At the r2SCAN, from the Fermi surface level, MoReGa5Ge [Cmmm] shows a mean intraband plasma frequency of 2.14 eV. At the r2SCAN+rVV10, from the Fermi surface level, CaIn5N2 [P-3m1] shows a mean intraband plasma frequency of 4.10 eV.